compound & space group & case & functional & remark & result \\
\hline
orthorhombic NbTaLi$_{2}$O$_{6}$ & Amm2 & - & revTPSS & - & direction-averaged hole mass m$_{h}$ (harmonic mean) 3.062 m_0 \\
monoclinic NbTaBi$_{2}$O$_{8}$ & C2 & - & AM05 & doubtful: it includes the strain energy of another functional's geometry & formation energy referenced to the C2/c phases of BiNbO$_{4}$ and BiTaO$_{4}$ 0.758 meV atom⁻¹ \\
Ta2VMnCo2 & C2/m & - & DFT-r2SCAN & doubtful & electronic density of states near the Fermi level (within about 0.2 eV) 0.880 states/eV per atom; electron spin polarization in an energy window around E$_{F}$ -1.44 %; largest local magnetic moment (spin contribution) 2.312 μB \\
BiLi4RbCsSb & No. 25 & at 2 GPa & DFT-HSE06 & - & calculated lowest direct bandgap 1.238 eV \\
rhombohedral AgCaSCl & R3m & - & DFT (LDA) & doubtful & direction-averaged hole mass m$_{h}$ (harmonic mean) 0.611 m_0 \\
AsTeBr & P63mc & - & rMS-RPBEl & doubtful: it includes the strain energy of another functional's geometry & heat of formation -0.17 eV per atom \\
orthorhombic W$_{6}$TiTa & Cmmm & - & r²SCAN+SOC & - & calculated electronic band gap 0.00 eV \\
cubic PdZrBa$_{2}$O$_{6}$ & Fm-3m & - & PET-OMAD-S (machine-learned potential) & - & compression modulus 160 GPa \\
orthorhombic RuLaGeSi$_{2}$ & Fmm2 & - & PBEsol+DMFT & - & maximum dynamically screened moment of a d shell in the paramagnetic state 0.056 μB; largest equal-time local magnetic moment of any d shell 1.410 μB; mass enhancement factor 1.045 \\
rhombohedral Zn$_{3}$BeSTe$_{3}$ & R3m & - & DFT-r2SCAN & - & direction-averaged hole mass m$_{h}$ (harmonic mean) 0.339 m_0 \\
hexagonal CuLuGe & P6$_{3}$mc & - & BEEF-vdW & - & calculated electronic band gap 0.00 eV \\
rhombohedral In$_{4}$NP$_{2}$As & R3m & - & DFT (LDA) & doubtful: it includes the strain energy of another functional's geometry & heat of formation -0.05 eV per atom \\